Task: estimate the r2SCAN+rVV10 with PBEsol's Born charges and ε∞ result for perovskite BaZrO₃ with 1 In_Zr and 1 Nb_Zr substitutions in 8 formula units (most stable configuration found, fully relaxed (zero stress), space group P1̄, a ≤ b ≤ c in pseudocubic setting, single domain, clamped, 0 K) (remark: this method missed its lab check; its symmetry isn't settled).
Answer: min. principal dielectric constant (static) 44.5, second-largest eigenvalue of the total (electronic + ionic) dielectric tensor 69.8 and highest principal value of the static permittivity tensor 71.6

Task: estimate the PBEsol + Landauer transport result for S at the Σ5 (310)[001] symmetric tilt grain boundary in bcc W (interstitial solute, 1.26×10¹⁴ atoms/cm²) (remark: the same calculation in r2SCAN missed its lab check on pure metals' clean boundaries; may not be converged).
Answer: ΔRA relative to the clean boundary 0.080 fΩ m², area-normalized resistance 1.11 fΩ m², mean reflection coefficient for electrons 51.4 % and area-normalized Landauer conductance 0.4628 ×10¹⁵ S/m²

Q: What does r2SCAN with a full core hole give for an O atom (neighbours Zn at 1.95 Å (which has 4 O), Zn at 1.95 Å (4 O), Zn at 1.99 Å (3 O), Zn at 2.06 Å (4 O); 2.98 Å from the defect) at an O vacancy (charge 0; the missing O was bonded to 1 Ga and 2 Zn; nearest metals Zn at 1.3 Å, Ga at 1.6 Å, Zn at 1.7 Å, Zn at 3.4 Å and Ga at 3.5 Å) in a-Ga-Zn-O (cation ratio Ga:Zn = 1:2) (remark: such values missed their lab check; a learned potential made the glass)?
A: The ΔE_onset (O K-edge XAS, relative to the same atom without the defect) is -0.45 eV and the shift of the intensity-weighted mean energy of the O K-edge absorption vs. the same atom with the defect absent is 0.20 eV.

Q: What does r2SCAN+rVV10 give for antipolar orthorhombic (Pbca) HfO2 with Ba on 6.25% of the cation sites and compensating vacancies on 3.12% of the O sites (clamped to the polar phase's (001) plane at -2% biaxial strain, in its own lowest orientation, one quasi-random Hf30Ba2O62 cell) (remark: not checked against measurements)?
A: The relative energy with respect to the ferroelectric Pca2_1 film is -56.3 meV per formula unit.

Q: What does PW6B95-D3(BJ)//ωB97X-D3(BJ) give for the gas-phase protonolysis WOCl₄ + CH₃CH(CH₃)OH → WO(CH₃CH(CH₃)O)Cl₃ + HCl (remark: the same calculation in ωB97M-V missed its lab check on transition metals' reaction enthalpies)?
A: The 298 K reaction enthalpy is -36.7 kJ/mol.

Q: What does r2SCAN+rVV10 give for the band of the Si-O stretch of OH bonded to Si (mixed with the bend of OH bonded to Si; motion of the slab's own bonds; 9 modes per cell) at the reacting site before the step O-H* + Hf(OMe)4 → O-Hf(OMe)3* + MeOH on α-cristobalite SiO2(101) with 4.9 single silanols per nm² (1.6 nm² cell) (remark: not checked against measurements)?
A: The surface-normal component of the infrared intensity per cell is 730 km/mol.

Task: estimate the TASK on r2SCAN geometries result for anatase TiO2 (I41/amd) with Si on 3.12% of the Ti sites (9.1×10²⁰ cm⁻³) (periodic array of neutral dopants, at the undoped r2SCAN lattice, no spin-orbit coupling) (remark: the same calculation in HSE06 missed its lab check; other states lie between the host-like edges).
Answer: theoretical doping-induced band gap change between the host-like band edges 0.020 eV

Q: What does r2SCAN with semicore states give for a Zn atom (bonded to 4 O at 1.94 to 1.98 Å) in amorphous In-Zn oxide (In:Zn = 1:3) (defect-free, quenched sample 6) (remark: such values missed their lab check; a learned potential made the glass)?
A: The zinc-67 quadrupolar coupling C_Q is 17.5 MHz.

Q: What does HSE06 + one-dimensional multiphonon theory give for a N-on-O substitution (N_O) in m-ZrO₂ (O sublattice position coordinated by 3 Zr atoms, mean separation 2.09 Å, total spin magnetization 1 μB (charge state +2), 0 μB (charge state +1), metastable state of the +1 defect) (remark: it has rearranged away from the named sites; one charge is never the lowest (negative U); other routes probably dominate; depends on where the coupling is taken; such values missed their lab check badly, and real capture can be far faster)?
A: The electron capture cross-section σ_n at 300 K via direct multiphonon emission, defect charge q = +2 before capture is 6.7e-22 cm², the electron capture cross-section σ_n at 150 K via direct multiphonon emission, defect charge q = +2 before capture is 2.2e-22 cm², the electron capture cross-section σ_n at 450 K via direct multiphonon emission, defect charge q = +2 before capture is 3.8e-21 cm², the electron capture coefficient C_n at 300 K by direct multiphonon capture, initial charge state +2 is 4.5e-15 cm³/s and the activation energy of the electron capture cross-section near 300 K, charge state +2 is 0.08 eV.

Task: estimate the r2SCAN result for a P-on-N substitution (P_N) in wurtzite AlN [P6₃mc, hexagonal] (net magnetization 1 μB (q = +1), 0 μB (q = 0)) (remark: such values missed their lab check).
Answer: ħω_eff, charge state q = +1, along the +1/0 configuration coordinate 42 meV, reorganisation energy λ for q = 0, starting at the q = +1 equilibrium geometry 0.74 eV, Huang–Rhys factor on the q = 0 potential energy surface, starting from the q = +1 structure 12, ħω_eff, charge state q = 0, along the +1/0 configuration coordinate 54 meV and luminescence band width at 0 K for capture of an electron by the defect with charge +1 0.54 eV

Task: estimate the RPBE//rev-vdW-DF2 result for the reaction Hf(HN(CH3)2)CpN* → HfCpN* + HN(CH3)2* on Hf/N-terminated HfN(100).
Answer: E_TS − E_IS, with the adsorbed reactant as initial state 0.64 eV

Task: estimate the r2SCAN+rVV10 result for the reaction O-H* + O-InCl2* → (O)2InCl* + HCl (later ligand exchange; following O-H* + InCl3 → O-InCl2* + HCl; the grafted In is bonded to one O and one OH of the surface) on hydroxylated bixbyite In₂O₃(111) (3.4 bridging OH nm⁻²) (1.78 nm² surface cell) (remark: not checked against measurements).
Answer: ΔE to the non-interacting products (reaction energy) 2.66 eV, ΔE_r at the best site identified, products at infinite separation 2.27 eV, pre-desorption reaction energy (to adsorbed products) 2.17 eV and E_des of the gaseous product 0.49 eV